Computed values

According to SCAN0, MgZn3Cd2S4Se2 [No. 1] (remark: doubtful: it includes the strain energy of another functional's geometry) has an E_mix (ref. Mg2CdS2Se and Zn2CdS2Se, both Cmc21) of 3.042 meV per atom.
According to SCAN0, Mg3ZnCd2S4Se2 [No. 1] (remark: doubtful: it includes the strain energy of another functional's geometry) has an E_mix (ref. Mg2CdS2Se and Zn2CdS2Se, both Cmc21) of 2.973 meV per atom.